First-principles data

Calculations on Nb5Ge3 in I4/mcm with r2SCAN, from the Fermi surface yield a directionally averaged Drude plasma energy of 2.78 eV.

With r2SCAN, from the Fermi surface, we obtain for Sr₃Ag₂Te₂ in R3̄m a directionally averaged Drude plasma energy of 2.16 eV.

With r2SCAN+rVV10, from the Fermi surface, we obtain for Li5Zn2Si2 in P-3m1 a directionally averaged Drude plasma energy of 3.99 eV.

Calculations on Ni₂Po₂I in R3̄m with r2SCAN, from the Fermi surface yield a directionally averaged Drude plasma energy of 3.51 eV.